At the optB88-vdW//r2SCAN+rVV10 level, the reaction [C6H6N]* + Ru(dmbd)(CO)3 → [C6H6N]Ru(dmbd)(CO)2* + CO (Ru(dmbd)(CO)3 = tricarbonyl(2,3-dimethylbutadiene)ruthenium) at a full inhibitor layer of aniline (bound by aniline → C6H6N* + ½ H2; 4.5 per nm²), less one molecule per cell, on clean TiN(100) surface (1.78 nm² cell) (remark: not checked against measurements; an unconfirmed saddle) shows a saddle-point energy relative to the isolated reactants of 1.55 eV and a ΔE‡ (from the adsorbed state) of 2.23 eV. According to HSE, substitutional Cl on the S site in freestanding 1T-PtS<sub>2</sub> monolayer has a largest stable q (signed) of 1 e and a stable charge state, min. of -1 e. At the r2SCAN+rVV10 level, a supported W_3 cluster on bare GaN(10-10) (lowest form found, unreacted with the surface) (remark: this method missed its lab check) shows an average adatom–adatom binding energy per atom of the cluster, isolated-adatom reference (positive = attractive) of 1.01 eV, a ΔE per atom relative to bulk metal of 3.15 eV and a cohesive energy per atom of the adsorbed cluster, including its bonding to the surface, vs. free atoms (positive = bound) of 5.20 eV. According to r2SCAN+rVV10, Bi replacing Ba at the 180° (100) DW in tetragonal-phase BaTiO<sub>3</sub> (with a and b clamped to SrTiO3, charge +1, defect at (0, 0, 0) of the non-polar parent's cell, one defect per 65 Å² of wall, wall moving held flat) (remark: not checked against measurements) has an activation energy for motion of an equal area of pristine domain wall of 0.296 eV. At the r²SCAN level, Ge in fcc Cu: grain-boundary diffusion, Σ9 (221)[1-10] symmetric tilt (remark: this method missed its lab check) shows a Ge_Cu–V_Cu pair migration barrier along [1-10] of 0.45 eV, a Ge_Cu–V_Cu pair migration barrier along [11-4] of 0.53 eV, an activation energy for migration of the Ge interstitial or interstitialcy along [1-10] of 0.44 eV and an activation energy for migration of the Ge interstitial or interstitialcy along [11-4] of 0.55 eV. According to r²SCAN, a missing N atom in AlN (in its lowest form at each charge) (remark: not checked against measurements) has a lowest principal value of the elastic dipole tensor for q = +1, E<sub>F</sub> = E<sub>VBM</sub> (positive = expansive) of -3.5 eV, an intermediate principal value of the elastic dipole tensor (positive = expansive) for charge state +1, Fermi level at the VBM of -3.5 eV and a maximum eigenvalue of the elastic dipole tensor P<sub>ij</sub> for q = +1 and E<sub>F</sub> = E<sub>VBM</sub> (positive = expansive) of 5.0 eV. At the r2SCAN+rVV10//rev-vdW-DF2 level, CH<sub>3</sub>CCH* → CH<sub>3</sub>CC* + H* on the Mo/N-terminated β-Mo<sub>2</sub>N(001) surface (remark: the same calculation in rev-vdW-DF2 missed its lab check) shows an activation barrier relative to the adsorbed reactant of 0.47 eV and a transition-state level on the energy profile, with the gas-phase reactant as zero of -2.54 eV. At the r2SCAN ΔSCF on r2SCAN+rVV10 geometries level, a surface Ir atom (bonded to 9 Ir, and to O of the adsorbate; 0.1 Å above the adsorbate-free surface's top heavy atom; one of 2 alike) beside intact adsorbed O2 on bare Ir(111) slab (coverage 0.98 per nm²) shows an Ir 4f7/2 core-level binding energy relative to E<sub>F</sub> (calibrated against one experimental peak) of 60.84 eV, a ΔBE(Ir 4f7/2) vs. the substrate peak of 0.03 eV, an Ir 4f7/2 initial-state shift vs. the substrate line of -0.03 eV and a final-state contribution to the Ir 4f7/2 core-level shift relative to the substrate peak of 0.06 eV. According to RPBE on rescaled r2SCAN geometries, H bound to the Si vacancy in TiSi<sub>2</sub> in #70 (H next to 1 Si and 2 Ti, including the vacancy's formation, H taken from H2 gas, removed Si referred to the pure element) (remark: not checked against measurements) has a solution energy E<sub>sol</sub> excluding zero-point energy of 2.32 eV and a solution energy including r2SCAN zero-point energy of 2.36 eV. According to ωB97M-V//ωB97X-D3(BJ), the gas-phase ion-pair formation e⁻ + ZrMe3 → ZrMe2⁺ + CH3⁻ + e⁻ (remark: not checked against measurements) has a thermochemical threshold at 0 K of 9.28 eV. At the HSE level, the V_O-2H complex in a-InZnO with In:Zn = 2:1 (mean over sites) (remark: a learned potential made the glass; not checked against measurements; in r2SCAN it would probably ionise first at some sites) shows a ΔE‡ of the lowest-barrier H hop among metals, defect charge 0 of 0.92 eV. At the DD-PBE0 level, substitutional N on the O site in amorphous In-Ga-O (In:Ga = 1:5) (at an O site originally bonded to Ga at 1.85 Å, Ga at 1.86 Å, In at 2.18 Å) (remark: a learned potential made the glass; not checked against measurements, and a related check on crystals missed; a single hole may be bound too weakly; one site in one model) shows an effective correlation energy U of 0.21 eV. According to r²SCAN, N on O's site in amorphous In-Ga-Zn oxide (In:Ga:Zn = 1:3:2) (mean over sites) (remark: a learned potential made the glass; not checked against measurements, and a related check on crystals missed; a single hole may be bound too weakly) has an effective correlation energy U of 0.31 eV. At the ωB97M-V//ωB97X-D3(BJ) level, the gas-phase dissociation AlMe2(GeH3)⁻ → AlMe(GeH3) + CH3⁻ (remark: not checked against measurements) shows a dissociation energy at 0 K of 3.90 eV. At the LC-ωPBE-D3(BJ)/SMD//B3LYP-D4 with no outer waters level, the aqueous conversion of [TeF4(H2O)] (distorted square pyramidal, singlet) to [TeF4(H2O)2] (octahedral, singlet) (balanced by liquid water) (remark: not checked against measurements) shows a standard free energy change ΔG° at 25 °C of 17.0 kJ mol⁻¹. At the ωB97M-V//r2SCAN+rVV10 with a CCSD(T) cluster correction level, the etch step (*O)3Si(CH3) + F(g) → (*O)3Si(CH2•) + HF(g) (F• taking H) on α-cristobalite SiO<sub>2</sub>(101) with 4.9 ≡Si-OH per nm² (one OH per surface Si bearing it) (1.63 nm² cell) (remark: not checked against measurements) shows an overall reaction energy, separated reactants to separated products of -1.37 eV, a reaction energy from the separated reactants to the adsorbed products, before desorption of -1.88 eV and an energy change on desorption of the gaseous product of 0.51 eV. At the a collision-limit estimate on ωB97M(2)//PBE0-D3(BJ) level, the gas-phase reaction WCl(OH)5 → W(OH)5 + Cl (remark: not checked against measurements) shows a log10 of the upper-bound first-order rate constant (s⁻¹) in the high-pressure limit at 200 °C of -13.7, a log10 of the upper-bound first-order rate constant (s⁻¹) in the high-pressure limit at 300 °C of -8.4 and a log10 of the upper-bound first-order rate constant (s⁻¹) in the high-pressure limit at 400 °C of -4.7. According to HSE06 on r2SCAN geometries, a Zn atom (neighbours O at 1.84, 1.92 and 1.93 Å; nearest metal Ga at 3.06 Å; 2.03 Å from the defect) at an O vacancy (charge +1; the missing O was bonded to 1 In, 1 Ga and 1 Zn; nearest metals Ga at 1.9 Å, Zn at 2.0 Å, In at 2.9 Å, Ga at 3.1 Å and Ga at 3.2 Å) in amorphous InGaZnO_x (In/Ga/Zn molar ratio 1/2/1) (remark: a learned potential made the glass; this form is never the stable one in HSE06) has a s contribution to the local spin moment in the PAW sphere of 0.011 electrons, a p-electron spin moment of the atom within its PAW sphere of 0.025 electrons and a d contribution to the atomic spin moment inside the PAW sphere of 0.012 electrons. According to RPBE, substitutional Lu on the Al sublattice paired with a single Al vacancy in Al<sub>3</sub>Lu in #221 (remark: not checked against measurements) has an E<sub>bind</sub> for Al vacancy and Lu on Al's site (> 0 is attractive) of 0.18 eV. At the HSE06 ΔSCF on r2SCAN+rVV10 geometries level, a surface O atom (bonded to 4 Mg, and to Si of the adsorbate; 0.5 Å above the adsorbate-free surface's top heavy atom) beside the adsorbed product of the step SiMe3(NMe2) → SiMe3* + NMe2* on clean MgO(100) surface (coverage 0.71 per nm²) (remark: its lab check passed, but had no case like this; the product may have lower forms) shows an O 1s binding energy (referenced to the vacuum level of the adsorbate-free surface, calibrated to one measured line) of 535.43 eV and a ΔBE(O 1s) vs. the substrate peak of 1.74 eV. According to PBEsol on r2SCAN+rVV10 geometries, a free-standing β-Ga<sub>2</sub>O<sub>3</sub> (100) slab (C2/m phase) with 6 cation layers (indexed on a 12.2 × 3.0 × 5.8 Å cell, 2×1 cell, with 1 NH3 taken up on each face per 35 Å² cell) (remark: not checked against measurements; sensitive to the arrangement of H) has a magnitude of the vacuum-level step across the film of 0.00 eV. At the rev-vdW-DF2 level, one Cu atom filling a single Mo vacancy 5.0 Å beneath the Si-terminated (112) facet of tetragonal-phase MoSi<sub>2</sub> (remark: this method missed its lab check on pure metals) shows an E<sub>sub</sub> (Cu replacing Mo, solid Cu and Mo as references) of 2.85 eV. According to r2SCAN+rVV10//rev-vdW-DF2, CH<sub>3</sub>CO(a) → CH<sub>3</sub>C(a) + O(a) on RhAl(110)-Al/Rh (remark: the same calculation in rev-vdW-DF2 missed its lab check) has an activation barrier relative to the adsorbed reactant of 1.22 eV. According to ωB97M-V/SMD//B3LYP-D4, the third intermediate in the aqueous cleavage of the Si-N bond of Si(NH2)F2-N(SiH3)2 (a cluster model of silicon nitride) by H3PO4 (3 further explicit waters, etchant at 1 mol/L, associative path; at this point: adduct) has a Wiberg bond index (WBI) for the Si-N bond to the departing group of 0.63, a net atomic charge of the silicon centre from intrinsic atomic orbitals of 1.85 e and a partial charge on the leaving nitrogen from intrinsic atomic orbital analysis of -1.33 e. At the r²SCAN level, H interstitial in amorphous In-Ga-Zn-O (In:Ga:Zn = 10:1:1) (charge -1, with H bonded to Zn at 1.85 Å, Ga at 1.97 Å, In at 2.08 Å, and 2.44 Å from the nearest O) (remark: a learned potential made the glass; this method's wavenumbers just missed their lab check) shows a harmonic ν<sub>max</sub> of H of 1122 cm-1 and a net atomic charge of H from Bader analysis of -0.51 e. According to ωB97M-V//r2SCAN+rVV10, the reaction NH2* + BuCCH → C6H9* + NH3 (BuCCH = 1-hexyne) on amorphous Si<sub>3</sub>N<sub>4</sub> surface with 4.3 NH<sub>2</sub> nm⁻² and 4.3 NH nm⁻² (1.16 nm² cell) (remark: not checked against measurements; its edge-sharing tetrahedra may be unusually reactive; one patch of a glass that a learned potential made; the slab has a lower form) has a reaction energy from the separated reactants to the adsorbed products of -0.33 eV, an overall reaction energy, separated reactants to separated products of 0.03 eV and a gaseous product desorption energy of 0.36 eV. At the ωB97M-V/C-PCM//B3LYP-D4 level, Si-Si oxidation in the SiHF<sub>2</sub>-SiH<sub>3</sub> silicon cluster model by H<sub>2</sub>O<sub>2</sub>(aq) (3 further explicit waters, etchant at 1 mol/L, multistep oxidation) (remark: this method missed its lab check) shows a free energy of the pre-reaction complex with respect to the isolated reactants at 25 °C of 24.7 kJ mol⁻¹, a first transition-state free energy with respect to infinitely separated reactants (silicon–oxygen bond formation and hydrogen transfer, 25 °C) of 39.6 kJ mol⁻¹, a free energy of the adduct intermediate relative to the isolated reactants at 25 °C of 41.0 kJ mol⁻¹, a Gibbs energy at 25 °C of the second activated complex (formation of Si–O, scission of Si–Si and O–O, transfer of hydrogen) taking the separated reactants as zero of 70.4 kJ mol⁻¹ and a relative free energy of the product complex (PC) at 25 °C, with the sum of the isolated reactants set to zero of -511.2 kJ mol⁻¹. According to r²SCAN, a free-standing 0.79 nm diameter [0001] nanowire of Pd2Si in P-62m (12 atoms per repeat, as Pd8Si4) (remark: not checked against measurements) has an E − E<sub>bulk</sub> per atom at 0 K of 0.867 eV atom⁻¹ and an energy relative to bulk, normalised to the nominal surface area (T = 0 K) of 1.93 J m-2. At the r²SCAN level, a random substitutional bcc Mo<sub>0.833</sub>Re<sub>0.167</sub> alloy at the midpoint of the (110) GSFE curve for slip vector 1/2[1-11] (without segregation) (remark: not checked against measurements) shows a GSF energy of 1371 mJ/m². At the r²SCAN level, N solute at the (10-11)[1-210] symmetrical tilt grain boundary in hcp Ru (most stable interstitial site, one solute atom per 0.66 nm²) (remark: this method missed its lab check) shows a segregation energy with respect to the interstitial solute in bulk Ru (negative if bound) of -0.69 eV. According to r2SCAN-D4//ωB97X-D3(BJ), gaseous WO2Me⁻ (singlet, anion of: methyldioxotungsten) has an E(triplet) − E(singlet) of 0.26 eV. At the scalar-relativistic CCSD(T) level, the Ar–In pair (neutral atoms, isolated) (lowest electronic state found, relative to the separate atoms) (remark: not checked against measurements) shows an interatomic potential energy U(r) at r = 2.2 Å of 2.025 eV, an interatomic potential energy U(r) at r = 2.4 Å of 1.045 eV, an interatomic potential energy U(r) at r = 2.6 Å of 0.529 eV, an interatomic potential energy U(r) at r = 2.8 Å of 0.254 eV, an interatomic potential energy U(r) at r = 3 Å of 0.108 eV and an interatomic potential energy U(r) at r = 3.25 Å of 0.022 eV.